Calculated properties

[ωB97M-V/SMD//B3LYP-D4] OH⁻-mediated Ge–Si bond scission in the SiGe model cluster Ge(GeH3)(SiH3)(OH)-SiH3 in water, 3 additional explicit water molecules, 1 M etchant, associative mechanism (remark: this method missed its lab check): Gibbs free energy of the reactant complex relative to the separated reactants at 25 °C = 13.3 kJ mol⁻¹, free energy of TS1 (Ge–O formation with H transfer) relative to the isolated reactants at 25 °C = 31.3 kJ mol⁻¹, G(first intermediate, adduct) − G(separated reactants) at 25 °C = 27.7 kJ mol⁻¹, free energy of intermediate 2, with the bond cleaved and a new group on the centre, relative to the isolated reactants at 25 °C = 74.8 kJ mol⁻¹, ΔG(separated reactants → H-transfer TS3) at 25 °C = 88.3 kJ mol⁻¹, G_rel of the product complex (25 °C, reference: infinitely separated reactants) = 1.5 kJ mol⁻¹
[ωB97M-V/C-PCM//B3LYP-D4] aqueous cleavage of the Si-As bond of SiH2(OH)-AsH2 (a cluster model of arsenic-doped silicon) by OH⁻, 3 additional explicit water molecules, 1 M etchant, associative mechanism (remark: this method missed its lab check): Gibbs free energy of the reactant complex relative to the separated reactants at 25 °C = -16.3 kJ mol⁻¹, free energy of TS1 (Si–O formation with H transfer) relative to the isolated reactants at 25 °C = 35.6 kJ mol⁻¹, G(first intermediate, adduct) − G(separated reactants) at 25 °C = -15.8 kJ mol⁻¹, free energy of intermediate 2, with the bond cleaved and a new group on the centre, relative to the isolated reactants at 25 °C = -55.4 kJ mol⁻¹, ΔG(separated reactants → H-transfer TS3) at 25 °C = -31.4 kJ mol⁻¹, G_rel of the product complex (25 °C, reference: infinitely separated reactants) = -72.7 kJ mol⁻¹
[PBE0-D3(BJ)/SMD//B3LYP-D4] reaction SiH2(SiH3)-SiH3 + NH3 (Si-Si cleavage, aqueous, Si cluster model), 3 additional explicit water molecules, 1 M etchant, direct pathway without adduct formation (remark: this method missed its lab check): Gibbs free energy of the reactant complex relative to the separated reactants at 25 °C = 31.4 kJ mol⁻¹, Gibbs free energy of the first transition state (Si-N bond formation and Si-Si bond cleavage) relative to the separated reactants at 25 °C = 141.9 kJ mol⁻¹, intermediate free energy referenced to the free reactants (bond broken, entering group bonded to the centre, 25 °C) = 139.7 kJ mol⁻¹, Gibbs free energy of TS2 (2 H transfers) relative to the separated reactants at 25 °C = 145.7 kJ mol⁻¹, G_rel of the product complex (25 °C, reference: infinitely separated reactants) = -3.4 kJ mol⁻¹
[r²SCAN-D4/SMD//B3LYP-D4] aqueous reaction of water with the GeO2 model cluster Ge(OH)3-OGe(OH)3 that breaks the Ge–O bond, associative pathway in pure water, 3 extra explicit H2O (remark: this method missed its lab check): Gibbs free energy of the reactant complex relative to the separated reactants at 25 °C = -7.4 kJ mol⁻¹, G(first intermediate, adduct) − G(separated reactants) at 25 °C = 20.5 kJ mol⁻¹, free energy of intermediate 2 (an adduct) with respect to the isolated reactants at 25 °C = 31.0 kJ mol⁻¹, G(INT3, adduct) − G(separated reactants) at 25 °C = 20.7 kJ mol⁻¹, Gibbs free energy of the fourth transition state (Ge-O bond cleavage) relative to the separated reactants at 25 °C = 25.5 kJ mol⁻¹, G_rel of the product complex (25 °C, reference: infinitely separated reactants) = 1.8 kJ mol⁻¹
[r²SCAN-D4/SMD//B3LYP-D4] aqueous cleavage of the Si-O bond of Si(OH)2-O in the ring Si(OH)2O(Si(OH)2O) (a cluster model of strained SiO2) by HF2⁻, 3 additional explicit water molecules, 1 M etchant, associative mechanism (remark: this method missed its lab check): Gibbs free energy of the reactant complex relative to the separated reactants at 25 °C = -12.3 kJ mol⁻¹, Gibbs free energy of the first transition state (Si-F bond formation) relative to the separated reactants at 25 °C = 6.2 kJ mol⁻¹, G(adduct intermediate) − G(separated reactants) at 25 °C = -48.2 kJ mol⁻¹, ΔG‡ of the second TS (Si–O scission with H transfer, 25 °C) measured from the separated reactants = -46.9 kJ mol⁻¹, G_rel of the product complex (25 °C, reference: infinitely separated reactants) = -111.2 kJ mol⁻¹
[ωB97M-V/SMD//B3LYP-D4] aqueous cleavage of the Sn-O bond of Sn(OH)3-OIn(OH)2(H2O) (a cluster model of an oxide of In, Ga, Zn or Sn, such as IGZO or ITO) by H3PO4, 3 additional explicit water molecules, 1 M etchant, pathway in which the metal first binds the incoming group (remark: this method missed its lab check; includes the metal's uptake of water; the metal may hold too few waters; forms with a further bridge, which can be much lower, were left out): Gibbs free energy of the reactant complex relative to the separated reactants at 25 °C = -112.1 kJ mol⁻¹, Gibbs free energy of the first transition state (Sn-O bond formation) relative to the separated reactants at 25 °C = -79.7 kJ mol⁻¹, Gibbs free energy of the first intermediate (bond intact, new non-water ligand on the metal) relative to the separated reactants at 25 °C = -123.3 kJ mol⁻¹, Gibbs free energy change ΔG on going from the separated reactants to the second TS (Sn–O bond formation) at 25 °C = -104.6 kJ mol⁻¹, Gibbs free energy of the second intermediate (bond intact, new non-water ligand on the metal) relative to the separated reactants at 25 °C = -130.3 kJ mol⁻¹, TS3 free energy vs. free reactants (Sn-O bond rupture, 25 °C) = -61.9 kJ mol⁻¹
[ωB97M-V/SMD//B3LYP-D4] aqueous cleavage of the Ti-N bond of Ti(OOH)(OH)2-NHTi(OH)3 (a cluster model of titanium nitride in peroxide) by F⁻, 3 additional explicit water molecules, 1 M etchant, pathway in which the metal first binds the incoming group (remark: this method missed its lab check; includes the metal's uptake of water; the metal may hold too few waters; forms with a further bridge, which can be much lower, were left out): Gibbs free energy of the reactant complex relative to the separated reactants at 25 °C = 11.6 kJ mol⁻¹, Gibbs free energy of the first transition state (Ti-F bond formation) relative to the separated reactants at 25 °C = 33.1 kJ mol⁻¹, intermediate free energy referenced to the free reactants (bond not yet broken, entering group other than water bonded to the metal, 25 °C) = -24.1 kJ mol⁻¹, G_rel(TS2) at 25 °C (Ti–N bond rupture, isolated reactants = 0) = 2.8 kJ mol⁻¹, G_rel of the product complex (25 °C, reference: infinitely separated reactants) = -52.8 kJ mol⁻¹
[r²SCAN-D4/SMD//B3LYP-D4] the aqueous cleavage of the Zr-N bond of Zr(OH)3-NHZr(OH)3 (a cluster model of the oxidised surface of a nitride of Zr) by F⁻, 3 further explicit waters, etchant at 1 mol/L, a path on which the metal first binds the new group (remark: this method missed its lab check; includes the metal's uptake of water; the metal may hold too few waters; forms with a further bridge, which can be much lower, were left out): Gibbs free energy of the reactant complex relative to the separated reactants at 25 °C = -121.5 kJ mol⁻¹, Gibbs free energy of the first transition state (Zr-F bond formation) relative to the separated reactants at 25 °C = -104.5 kJ mol⁻¹, intermediate free energy referenced to the free reactants (bond not yet broken, entering group other than water bonded to the metal, 25 °C) = -161.0 kJ mol⁻¹, G_rel(TS2) at 25 °C (Zr–N bond rupture, isolated reactants = 0) = -110.3 kJ mol⁻¹, G_rel of the product complex (25 °C, reference: infinitely separated reactants) = -196.6 kJ mol⁻¹
[PBE0-D3(BJ)/SMD//B3LYP-D4] aqueous cleavage of the Sn-O bond of Sn(OH)3-OZn(OH)(H2O)2 (a cluster model of an oxide of In, Ga, Zn or Sn, such as IGZO or ITO) by HCl, via initial addition of the incoming ligand to the metal, 1 M etchant as a preformed complex, 3 added explicit waters (remark: this method missed its lab check; includes the metal's uptake of water; the metal may hold too few waters; forms with a further bridge, which can be much lower, were left out): Gibbs free energy of the reactant complex relative to the separated reactants at 25 °C = -122.6 kJ mol⁻¹, Gibbs free energy of the first transition state (Sn-Cl bond formation) relative to the separated reactants at 25 °C = -92.9 kJ mol⁻¹, intermediate free energy referenced to the free reactants (bond not yet broken, entering group other than water bonded to the metal, 25 °C) = -137.3 kJ mol⁻¹, G_rel(TS2) at 25 °C (Sn–O bond rupture, isolated reactants = 0) = -78.6 kJ mol⁻¹, G_rel of the product complex (25 °C, reference: infinitely separated reactants) = -112.7 kJ mol⁻¹
[PBE0-D3(BJ)/SMD//B3LYP-D4] aqueous-phase scission of the indium–phosphorus bond in In(OH)2(H2O)-PH2 (a molecular model for InP) by HBr, via initial addition of the incoming ligand to the metal, 1 M etchant as a preformed complex, 3 added explicit waters (remark: this method missed its lab check; includes the metal's uptake of water; the metal may hold too few waters): Gibbs free energy of the reactant complex relative to the separated reactants at 25 °C = -51.1 kJ mol⁻¹, Gibbs free energy of the first transition state (In-Br bond formation) relative to the separated reactants at 25 °C = -35.7 kJ mol⁻¹, intermediate free energy referenced to the free reactants (bond not yet broken, entering group other than water bonded to the metal, 25 °C) = -67.5 kJ mol⁻¹, Gibbs energy of the second transition state relative to the separated reactants (In-O forms, In-P breaks and H transfer, 25 °C) = 62.9 kJ/mol, G_rel of the product complex (25 °C, reference: infinitely separated reactants) = -26.5 kJ mol⁻¹
[PBE0-D3(BJ)/SMD//B3LYP-D4] hydrolytic Si–Si cleavage by solvent water at a SiHF-Si edge position of the H-passivated Si10 cage mimicking Si(100), associative pathway in pure water, 3 extra explicit H2O (remark: this method missed its lab check): Gibbs free energy of the reactant complex relative to the separated reactants at 25 °C = 28.1 kJ mol⁻¹, free energy of activation from the separated reactants to the first transition state at 25 °C (Si–O bond formation with 2 hydrogen transfers) = 65.4 kJ mol⁻¹, G(first intermediate, adduct) − G(separated reactants) at 25 °C = 56.7 kJ mol⁻¹, Gibbs free energy ΔG at 25 °C of the second transition state, in which the Si–Si bond breaks, referenced to infinitely separated reactants = 74.4 kJ mol⁻¹, free energy of intermediate 2, with the bond cleaved and a new group on the centre, relative to the isolated reactants at 25 °C = 63.4 kJ mol⁻¹, Gibbs energy ΔG of transition state 3 (involving 2 hydrogen transfers) at 25 °C referenced to the reactants at infinite separation = 65.2 kJ mol⁻¹
[PBE0-D3(BJ)/SMD//B3LYP-D4] aqueous cleavage of the Si-H bond of Si(OH)-H on an edge of a ten-atom cage cut from silicon and capped with H, as on a (100) face (a cluster model of silicon) by OH⁻, 3 additional explicit water molecules, 1 M etchant, associative mechanism (remark: this method missed its lab check): Gibbs free energy of the reactant complex relative to the separated reactants at 25 °C = -20.9 kJ mol⁻¹, Gibbs free energy of the first transition state (Si-O bond formation) relative to the separated reactants at 25 °C = 50.8 kJ mol⁻¹, G(adduct intermediate) − G(separated reactants) at 25 °C = 6.6 kJ mol⁻¹, ΔG‡ of TS2 measured from the separated reactants at 25 °C (Si–H scission and 2 H transfers) = 40.0 kJ mol⁻¹, G_rel of the product complex (25 °C, reference: infinitely separated reactants) = -79.0 kJ mol⁻¹